With rev-vdW-DF2, we obtain for Mo(PhEt) adsorbed on Mo(111) (PhEt: ethylbenzene) a shortest adsorbate-surface Mo-Mo bond length of 2.60 Å, a longest intra-adsorbate C-C bond length of 1.53 Å and a longest Mo-C bond length in the adsorbate of 2.35 Å.

Calculations on Mo/N-terminated β-Mo2N(001) with adsorbed MoCl with rev-vdW-DF2 yield a shortest adsorbate-surface Mo-Mo bond length of 2.57 Å and an internal Mo-Cl bond length of the adsorbate of 2.28 Å.